When hexagonal MgTe (space group P6<sub>3</sub>mc, no. 186) (under an applied pressure of 3 GPa) is calculated with r2SCAN (remark: doubtful), the electron band mass is 0.37 m₀. We ran PBEsol on tetragonal LaAgTi<sub>2</sub>O<sub>6</sub> (space group P4/mmm, no. 123) (under biaxial strain of +1.2% in the (001) plane) (remark: doubtful) and found that its hole conductivity effective mass (directional harmonic mean) is 1.501 m₀. We ran HSE06@PBE on KLiAu2S2 (space group Amm2) and found that its calculated band gap is 2.74 eV. We ran LDA on tetragonal ScNiO<sub>3</sub> (space group P4mm, no. 99) (in the ScFeO<sub>3</sub> lattice) and found that its mean density of states in a window of roughly ±0.2 eV centred on E<sub>F</sub> is 0.347 states/eV per atom, its spin polarization P close to the Fermi level is -29.06 % and its largest on-site spin moment is 0.645 μB. We ran PBE on rhombohedral BiMn<sub>2</sub>SbO<sub>6</sub> (space group R3, no. 146) (ferromagnetic) and found that its E<sub>f</sub> is -1.43 eV atom⁻¹. We ran GW (G0W0@PBE) on tetragonal NaAlH<sub>4</sub> (space group I4<sub>1</sub>/a, no. 88) and found that its calculated direct band gap is 7.214 eV. We ran LDA on hexagonal TiReS<sub>4</sub> (space group P-6m2, no. 187) (in the WReS<sub>4</sub> lattice) and found that its mean density of states in a window of roughly ±0.2 eV centred on E<sub>F</sub> is 0.826 states/eV per atom and its largest on-site spin moment is 0.000 μB. We ran SCAN on In3Cu5O4 (space group Pm) and found that its calculated band gap is 0.00 eV. We ran PET-OMat-S (machine-learned potential) on orthorhombic NiSi (space group Pmmn, no. 59) (uniaxial strain ∥ [100]: -1.5%) and found that its lowest Γ-point phonon frequency excluding acoustic modes (imaginary reported as negative) is 183.0 cm^-1. When monoclinic ordered Hf<sub>0.25</sub>Ti<sub>0.75</sub>Si (space group Pm, no. 6) (under biaxial strain of +0.75% in the (001) plane) is calculated with PET-OMAD-S (machine-learned potential), the energy relative to the unstrained structure is 1.414 meV/atom and the mean in-plane stress σ<sub>∥</sub> (positive = tensile) is 1.990 GPa. When tetragonal MoPt (space group P4/mmm, no. 123) is calculated with PBE, the mean density of states in a window of roughly ±0.2 eV centred on E<sub>F</sub> is 0.877 states/eV per atom and the average band velocity magnitude at E<sub>F</sub> is 4.505 10⁵ m/s. When monoclinic ordered InAl<sub>0.5</sub>Ga<sub>0.5</sub>MgO<sub>4</sub> (space group Pm, no. 6) (uniaxial strain ∥ [001]: +1%) is calculated with LDA, the electron band mass is 0.25 m₀. We ran WC on hexagonal VMo<sub>2</sub>CrN<sub>4</sub> (space group P-6m2, no. 187) (+1.8% shear deformation between [11-20] and [0001]) and found that its mean density of states in a window of roughly ±0.2 eV centred on E<sub>F</sub> is 0.464 states/eV per atom. When orthorhombic BiPSe<sub>4</sub> (space group Cmcm, no. 63) is calculated with HSE06, the calculated band gap is 1.17 eV. We ran PBEsol on tetragonal AuLi<sub>2</sub>AsTe<sub>4</sub> (space group P-42m, no. 111) and found that its E<sub>f</sub> is -0.22 eV atom⁻¹. When YAlO3 (space group Cc) is calculated with r²SCAN+rVV10 (remark: doubtful: it includes the strain energy of another functional's geometry), the E<sub>f</sub> is -3.55 eV atom⁻¹. As measured, YAlO3 (perovskite, Pnma) has a formation enthalpy of -1813.4 kJ/mol (298 K).